Simulation summary

tetragonal PrAgGa₂Al (space group I4̄m2, no. 119)
functional: PET-OMat-S (machine-learned potential)
elastic constant C44: 50.20 GPa
Poisson's ratio (Hill average): 0.258
longitudinal speed of sound in a polycrystal: 4.437 km/s
transverse speed of sound in a polycrystal: 2.534 km/s
elastic Debye temperature: 307.1 K

tetragonal NbMo₇ (space group P4/mmm, no. 123)
functional: PET-OMat-S (machine-learned potential)
elastic constant C44: 84.72 GPa
Poisson's ratio (Hill average): 0.312
longitudinal speed of sound in a polycrystal: 6.165 km/s
transverse speed of sound in a polycrystal: 3.225 km/s
elastic Debye temperature: 425.6 K

LaCu3Al2 (space group P6/mmm)
functional: PET-OMat-S (machine-learned potential)
elastic constant C44: 57.07 GPa
Poisson's ratio (Hill average): 0.294
longitudinal speed of sound in a polycrystal: 4.819 km/s
transverse speed of sound in a polycrystal: 2.605 km/s
elastic Debye temperature: 336.4 K

tetragonal InZnGaAl₂ (space group I4mm, no. 107)
functional: PET-OMAD-S (machine-learned potential)
elastic constant C44: 18.31 GPa
Poisson's ratio (Hill average): 0.359
longitudinal speed of sound in a polycrystal: 4.015 km/s
transverse speed of sound in a polycrystal: 1.884 km/s
elastic Debye temperature: 236.8 K

rhombohedral Ga₅Al₂NAs₆ (space group R3m, no. 160)
functional: DFT (PBEsol)
elastic constant C44: 34.06 GPa
Poisson's ratio (Hill average): 0.322
Vickers hardness (empirical estimate): 4.551 GPa
longitudinal speed of sound in a polycrystal: 4.850 km/s
transverse speed of sound in a polycrystal: 2.487 km/s
elastic Debye temperature: 300.2 K

YZnGa2Al4 (space group P4/mmm)
functional: MACE-MPA-0 (machine-learned potential)
elastic constant C44: 30.71 GPa
Poisson's ratio (Hill average): 0.326
longitudinal speed of sound in a polycrystal: 4.940 km/s
transverse speed of sound in a polycrystal: 2.513 km/s
elastic Debye temperature: 316.3 K

tetragonal TaIrGa₅ (space group P4/mmm, no. 123)
functional: DFT (PBEsol)
elastic constant C44: 54.67 GPa
Poisson's ratio (Hill average): 0.382
longitudinal speed of sound in a polycrystal: 4.210 km/s
transverse speed of sound in a polycrystal: 1.839 km/s
elastic Debye temperature: 244.5 K

rhombohedral ordered Ba₀.₅Sr₀.₅F (space group R3̄m, no. 166)
functional: PET-MAD-S 1.6 (machine-learned potential)
elastic constant C44: 18.14 GPa
Poisson's ratio (Hill average): 0.265
longitudinal speed of sound in a polycrystal: 4.007 km/s
transverse speed of sound in a polycrystal: 2.264 km/s
elastic Debye temperature: 245.7 K

rhombohedral ordered CdSe₀.₈Te₀.₂ (space group R3m, no. 160)
functional: SevenNet-0 (machine-learned potential)
elastic constant C44: 10.33 GPa
Poisson's ratio (Hill average): 0.371
longitudinal speed of sound in a polycrystal: 3.267 km/s
transverse speed of sound in a polycrystal: 1.479 km/s
elastic Debye temperature: 157.8 K

tetragonal AgHg₂InSe₄ (space group I4̄2m, no. 121)
functional: DFT (PBEsol)
elastic constant C44: 21.31 GPa
highest zone-centre vibration of the computed cell: 198.0 cm⁻¹
Poisson's ratio (Hill average): 0.375
longitudinal speed of sound in a polycrystal: 3.219 km/s
transverse speed of sound in a polycrystal: 1.440 km/s
elastic Debye temperature: 159.2 K

NaCaBi (space group F-43m)
functional: DFT (PBEsol)
elastic constant C44: 15.46 GPa
Poisson's ratio (Hill average): 0.252
longitudinal speed of sound in a polycrystal: 3.259 km/s
transverse speed of sound in a polycrystal: 1.876 km/s
elastic Debye temperature: 191.1 K

Hg5Se4Te (space group R3m)
functional: Stillinger-Weber (force field)
elastic constant C44: 15.93 GPa
Poisson's ratio (Hill average): 0.343
longitudinal speed of sound in a polycrystal: 2.945 km/s
transverse speed of sound in a polycrystal: 1.440 km/s
elastic Debye temperature: 156.4 K

rhombohedral NaLaLi₂Cl₆ (space group R3, no. 146)
functional: DFT (PBEsol)
elastic constant C44: 10.27 GPa
highest zone-centre vibration of the computed cell: 279.2 cm⁻¹
Poisson's ratio (Hill average): 0.302
longitudinal speed of sound in a polycrystal: 3.519 km/s
transverse speed of sound in a polycrystal: 1.875 km/s
elastic Debye temperature: 218.6 K

MgCd2HgSe4 (space group I-42m)
functional: PET-MAD-S 1.6 (machine-learned potential)
elastic constant C44: 22.49 GPa
Poisson's ratio (Hill average): 0.352
longitudinal speed of sound in a polycrystal: 3.491 km/s
transverse speed of sound in a polycrystal: 1.669 km/s
elastic Debye temperature: 183.2 K

rhombohedral Ga₂Al₃PBi₄ (space group R3m, no. 160)
functional: PET-OMat-S (machine-learned potential)
elastic constant C44: 21.03 GPa
Poisson's ratio (Hill average): 0.265
longitudinal speed of sound in a polycrystal: 3.497 km/s
transverse speed of sound in a polycrystal: 1.977 km/s
elastic Debye temperature: 208.8 K

trigonal AuCuCoSn (space group P3m1, no. 156)
functional: PET-OMat-S (machine-learned potential)
elastic constant C44: 33.06 GPa
Poisson's ratio (Hill average): 0.404
longitudinal speed of sound in a polycrystal: 3.467 km/s
transverse speed of sound in a polycrystal: 1.394 km/s
elastic Debye temperature: 181.2 K

Cs2TeO4 (space group I4/mmm)
functional: MACE-MPA-0 (machine-learned potential)
elastic constant C44: 7.32 GPa
Poisson's ratio (Hill average): 0.230
longitudinal speed of sound in a polycrystal: 3.324 km/s
transverse speed of sound in a polycrystal: 1.969 km/s
elastic Debye temperature: 238.2 K

rhombohedral Lu₂RuNi₃ (space group R3̄m, no. 166)
functional: PET-OMat-S (machine-learned potential)
elastic constant C44: 47.55 GPa
Poisson's ratio (Hill average): 0.331
longitudinal speed of sound in a polycrystal: 4.305 km/s
transverse speed of sound in a polycrystal: 2.165 km/s
elastic Debye temperature: 291.4 K

SnGe3S2Se2 (space group R3m)
functional: DFT-LDA
elastic constant C44: 46.05 GPa
Poisson's ratio (Hill average): 0.236
longitudinal speed of sound in a polycrystal: 4.236 km/s
transverse speed of sound in a polycrystal: 2.490 km/s
elastic Debye temperature: 296.7 K

rhombohedral V₂CGe (space group R3̄m, no. 166)
functional: SevenNet-0 (machine-learned potential)
remark: doubtful: the cell is unstable against strain in DFT
elastic constant C44: 47.44 GPa
Poisson's ratio (Hill average): 0.392
longitudinal speed of sound in a polycrystal: 5.975 km/s
transverse speed of sound in a polycrystal: 2.519 km/s
elastic Debye temperature: 370.3 K

rhombohedral BaCuZnIn (space group R3m, no. 160)
functional: SevenNet-0 (machine-learned potential)
elastic constant C44: 11.26 GPa
Poisson's ratio (Hill average): 0.379
longitudinal speed of sound in a polycrystal: 2.892 km/s
transverse speed of sound in a polycrystal: 1.278 km/s
elastic Debye temperature: 143.9 K

rhombohedral ScAlO₃ (space group R3c, no. 161)
functional: PET-OMat-S (machine-learned potential)
elastic constant C44: 96.86 GPa
Poisson's ratio (Hill average): 0.269
longitudinal speed of sound in a polycrystal: 8.813 km/s
transverse speed of sound in a polycrystal: 4.956 km/s
elastic Debye temperature: 761.1 K
measured: ScAlO3 (Pnma): longitudinal speed of sound = 9.25 km/s (polycrystal, bulk density 4.15 g/cm3); ScAlO3 (perovskite, Pnma): transverse speed of sound = 5.72 km/s (isotropic aggregate value)

RbTlSe (space group R3m)
functional: MACE-MPA-0 (machine-learned potential)
elastic constant C44: 8.76 GPa
Poisson's ratio (Hill average): 0.276
longitudinal speed of sound in a polycrystal: 2.149 km/s
transverse speed of sound in a polycrystal: 1.195 km/s
elastic Debye temperature: 116.6 K

hexagonal BaBi (space group P6̄2m, no. 189)
functional: PET-OMat-S (machine-learned potential)
elastic constant C44: 15.36 GPa
Poisson's ratio (Hill average): 0.232
longitudinal speed of sound in a polycrystal: 2.566 km/s
transverse speed of sound in a polycrystal: 1.515 km/s
elastic Debye temperature: 138.8 K